1. Ba2V3O9 (P21), -0.5% biaxial strain in the (001) plane: PBEsol lowest optical phonon at the zone centre (negative if imaginary) 49.83 cm⁻¹
2. MgAgVO4 (I-4): PET-OMat-S (machine-learned potential) lowest optical phonon at the zone centre (negative if imaginary) 45.74 cm⁻¹, mean lattice thermal conductivity at 300 K 1.282 W/(m K), lattice thermal conductivity across the c axis at 300 K 1.314 W/(m K), lattice thermal conductivity along the c axis at 300 K 1.218 W/(m K), mean lattice thermal conductivity at 300 K with a single isotope of each element 1.284 W/(m K)
3. TiTaAlC (P-6m2): LDA density of states within about 0.2 eV of the Fermi level 0.362 states/eV per atom
4. Ba4Zn2SbAsBi2 (Cm): r2SCAN formation energy -1.00 eV per atom
5. Ir2PtAl4 (R-3m): r2SCAN lowest optical phonon at the zone centre (negative if imaginary) 98.34 cm⁻¹
6. WSbO4 (Pnc2), using the WBiO4 cell parameters: PBEsol computed band gap 0.00 eV
7. As4Te3 (R-3m), under 1.5 GPa pressure: LDA (remark: without LO-TO splitting) highest zone-center phonon 221 cm⁻¹
8. PdS2Cl6 (P-1), under 3 GPa pressure: HSE06+D3 computed smallest direct gap 2.878 eV